PBE predicts that PbSnCl4 (R-3m) (-3.6% biaxial strain in the (11-20) plane) has an energy relative to the unstrained cell of 12.38 meV/atom and a mean in-plane stress, positive in tension of -2.061 GPa.
MACE-MPA-0 (machine-learned potential) gives a 2D sheet of WReSSe$_3$ (in-plane strain: -1.5%, biaxial) an energy relative to the unstrained cell of 8.122 meV/atom and a mean in-plane stress, positive in tension of -2.830 N/m.